First-principles data

[r2SCAN+rVV10//rev-vdW-DF2] HCl on the Si-terminated IrSi(011) surface (axes b < a < c) with a precoverage of 12.7 F per nm², surface cell area 1.57 nm² (remark: the same calculation in rev-vdW-DF2 missed its lab check on clean surfaces; the surface itself rearranges; the layer rearranges into a lower form than its reference; the layer has a lower arrangement that the search missed; the search may have missed a lower arrangement of the layer; may include a further rebuilding of the surface; the layer is metastable): adsorption energy E_ads (negative = bound) = -0.17 eV, change in adsorbate binding energy from the clean surface (positive = weakened, negative = strengthened) = 0.22 eV
[ωB97M-V//ωB97X-D3(BJ)] product complex for the gas-phase protonolysis reaction AlF3 + HBr → AlBrF2 + HF, singlet spin state (remark: not checked against measurements): ΔH_298 with respect to the isolated reactants = -37.0 kJ mol⁻¹